DFT results

formula	case	functional	remark	Hf 4f7/2 XPS binding energy referred to the vacuum level of the surface before adsorption and calibrated to a single measured peak [eV]
fluorinated monoclinic HfO2(-111), with 18.3 F per nm²	surface Hf atom (bonded to 3 O and 3 F, and to N of the adsorbate; 2.2 Å below the adsorbate-free surface's top heavy atom) beside intact adsorbed aniline, coverage 0.76 per nm²	r2SCAN ΔSCF on r2SCAN+rVV10 geometries	its lab check passed, but had no case like this; the surface is metastable, as it has a lower form; its calibration, in a metal, may not carry over; a bond of the surface opens; less sure, as electrons probably drifted into a level that the hole pulls down; less sure for a transition metal in a compound	24.41